Simulation summary

SiH4/Mo(111) / rev-vdW-DF2 (remark: this method missed its lab check on binding energies; some starts fell apart, so it may be short-lived) / G_ads (harmonic), 10 Pa, 200 °C -0.35 eV / G_ads (harmonic), 10 Pa, 300 °C -0.13 eV / G_ads (harmonic), 10 Pa, 400 °C 0.08 eV